| formula | symmetry | system | functional | remark | surface energy γ [J m-2] |
|---|---|---|---|---|---|
| (113)-oriented BH4Na surface | P42/nmc, No. 137 | - | DFT-r2SCAN | perhaps lowered by a distortion | 0.23 |
| (102)-oriented In2SnTe surface | I-42d, No. 122 | - | r2SCAN+rVV10 | - | 0.52 |
| Sc12Ni5In | Immm | (101) surface, no spin | DFT-r2SCAN | - | 1.41 |
| Ti13Ga3B20 | P-6m2 | (0001) surface | DFT-r2SCAN | - | 2.26 |